Computed values

According to PBEsol+DMFT, tetragonal lanthanum ruthenium selenide La2RuSe [P4/mmm] has a maximum PM-phase persistent d-shell moment of 0.227 Bohr magnetons, a highest instantaneous on-site magnetic moment of the d electrons of 1.518 Bohr magnetons and a ratio of the quasiparticle effective mass to the band mass of 1.272.

According to PBEsol+DMFT, ilmenite-type NaNbO3 has a maximum PM-phase persistent d-shell moment of 0.061 Bohr magnetons and a highest instantaneous on-site magnetic moment of the d electrons of 1.363 Bohr magnetons.

At the PBEsol+DMFT level, tetragonal LaPdAsF [P4/nmm] shows a maximum PM-phase persistent d-shell moment of 0.050 Bohr magnetons, a highest instantaneous on-site magnetic moment of the d electrons of 0.757 Bohr magnetons and a ratio of the quasiparticle effective mass to the band mass of 1.026.

According to PBEsol+DMFT, orthorhombic tungsten titanium carbide WTiC2 [Amm2] has a maximum PM-phase persistent d-shell moment of 0.095 Bohr magnetons, a highest instantaneous on-site magnetic moment of the d electrons of 1.510 Bohr magnetons and a ratio of the quasiparticle effective mass to the band mass of 1.059.

According to PBEsol+DMFT, rhombohedral niobium molybdenum chromium oxide NbMo2CrO6 [R3] has a maximum PM-phase persistent d-shell moment of 2.650 Bohr magnetons and a highest instantaneous on-site magnetic moment of the d electrons of 2.874 Bohr magnetons.

According to PBEsol+DMFT, orthorhombic strontium copper oxide Sr3Cu2O5 [Immm] (remark: doubtful: the run may have ended in a false, metastable or unconverged electronic or spin state) has a maximum PM-phase persistent d-shell moment of 0.462 Bohr magnetons, a highest instantaneous on-site magnetic moment of the d electrons of 0.844 Bohr magnetons and a ratio of the quasiparticle effective mass to the band mass of 4.013.

At the PBEsol+DMFT level, monoclinic Ta-Nb compound Ta2Nb7 [C2/m] shows a maximum PM-phase persistent d-shell moment of 0.159 Bohr magnetons, a highest instantaneous on-site magnetic moment of the d electrons of 1.744 Bohr magnetons and a ratio of the quasiparticle effective mass to the band mass of 1.093.

According to PBEsol+DMFT, tetragonal Ti-Rh compound Ti2Rh [I4/mmm] has a maximum PM-phase persistent d-shell moment of 0.036 Bohr magnetons, a highest instantaneous on-site magnetic moment of the d electrons of 1.624 Bohr magnetons and a ratio of the quasiparticle effective mass to the band mass of 1.145.

According to PBEsol+DMFT, tetragonal Nb-V-Au compound NbVAu2 [P4/mmm] (-1.5% biaxial strain in the (110) plane) has a maximum PM-phase persistent d-shell moment of 0.902 Bohr magnetons, a highest instantaneous on-site magnetic moment of the d electrons of 2.119 Bohr magnetons and a ratio of the quasiparticle effective mass to the band mass of 1.600.

At the PBEsol+DMFT level, cubic iron palladium oxide Fe3PdO [Pm-3m] (on the lattice of Fe3PdN) shows a maximum PM-phase persistent d-shell moment of 2.330 Bohr magnetons and a highest instantaneous on-site magnetic moment of the d electrons of 2.649 Bohr magnetons.

According to PBEsol+DMFT, Nb2W [P-3m1] has a maximum PM-phase persistent d-shell moment of 0.093 Bohr magnetons, a highest instantaneous on-site magnetic moment of the d electrons of 1.722 Bohr magnetons and a ratio of the quasiparticle effective mass to the band mass of 1.075.

At the PBEsol+DMFT level, cubic Sc-Ni compound ScNi [Pm-3m] shows a maximum PM-phase persistent d-shell moment of 0.050 Bohr magnetons, a highest instantaneous on-site magnetic moment of the d electrons of 1.006 Bohr magnetons and a ratio of the quasiparticle effective mass to the band mass of 1.156.